First-principles data

adsorbate-free α-Al2O3(0001), ordered monolayer of the amine C10H6F17N (R-NH2 → RNH2*, R = 1H,1H,2H,2H-perfluorodecyl), 2.56 molecules/nm², 1 per cell by rev-vdW-DF2 (remark: this kind of calculation missed its lab check; such changes were mostly too negative) → change in work function on coating (the step in the vacuum level, with no band bending) -2.03 eV
bare Ir(111), surface Ir atom (bonded to 9 Ir, and to N of the adsorbate; 0.1 Å above the adsorbate-free surface's top heavy atom; one of 2 alike) beside intact adsorbed Sn(NMe2)4, coverage 0.98 per nm² by PBEsol ΔSCF on r2SCAN+rVV10 geometries (remark: its lab check passed, but had no case like this; partly dissociated, with a bond stretched by over 18%; at best metastable, as a reacted form is lower) → core-level Ir 4f7/2 binding energy (from the Fermi level, calibrated to one measured line) 60.69 eV, core-level Ir 4f7/2 binding-energy shift (relative to the substrate's own line) -0.11 eV
reaction Rh(CH2CHCHCH2)(Cp)* + O* → Rh(Cp)* + CH2CHCHCH2O* on Rh(211) by r2SCAN+rVV10//rev-vdW-DF2 (remark: this method puts whole depositions too far uphill; the slab's lower magnetic state isn't used) → reaction energy (each species adsorbed separately) -0.68 eV
gas-phase dissociative electron attachment e⁻ + HfCpMe → HfCp + CH3⁻ by CCSD(T)//ωB97X-D3(BJ) (remark: not checked against measurements; spin-contaminated) → thermochemical threshold energy at 0 K 2.89 eV
InSb, molybdenum atom occupying an indium lattice site (Mo_In) by HSE → distance from the Mo atom to its nearest neighbour, Sb (charge 0) 2.71 Å, displacement of the Mo atom from the lattice site (charge 0) 0.05 Å
uncoated Cu2O(111) substrate, ordered monolayer of the carboxylic acid C3H6O2 (R-COOH → RCOO* + H*, R = ethyl, H* on a surface anion), 4.84 molecules/nm², 3 per cell by r2SCAN+rVV10 on rev-vdW-DF2 geometries (remark: this kind of calculation missed its lab check; such changes were mostly too negative; a non-stoichiometric surface may be more stable; not every molecule is bonded to the surface; protons moved, so the layer isn't quite the equation's product; includes a rearrangement of the surface) → change in work function on coating (the step in the vacuum level, with no band bending) -1.20 eV
GaN, zinc atom occupying a gallium lattice site (Zn_Ga), μi = μi(pure element) for every species by HSE (remark: not checked against measurements) → formation energy with Fermi level in mid gap 1.84 eV, most stable charge with Fermi level in mid gap -1 e, formation energy with Fermi level at valence band top (charge 0) 3.15 eV, formation energy with Fermi level at valence band top (charge -1) 3.45 eV
elementary step CH2C(ads) → CH2(ads) + C(ads) on tetragonal WSi2(112) with Si termination by r2SCAN+rVV10//rev-vdW-DF2 (remark: not checked against measurements; the surface itself rearranges) → reaction energy (each species adsorbed separately) 0.59 eV